Q: What does r2SCAN molecular dynamics give for the recoil ejection of F from the surface of fluorinated (0001) surface of α-Al₂O₃, with 5.1 terminal and 5.1 bridging F per nm² (14.99 eV F recoil perpendicular to and away from the surface, site 2.33 Å below the outermost atom, 3 F–Al surface bonds, cell area 1.37 nm², 0 K, one run)?
A: The potential energy gain after 4.41 fs is 0.92 eV, the potential energy gain after 9.07 fs is 3.12 eV, the potential energy gain after 13.39 fs is 5.34 eV, the potential energy gain after 19.45 fs is 6.29 eV, the potential energy gain after 26.44 fs is 6.74 eV and the potential energy gain after 35.99 fs is 7.97 eV.